Calculated properties

According to DFT (LDA), cubic Mg₄SrLa in F4̄3m, no. 216 has a cell volume per atom of 27.5 Å^3/atom.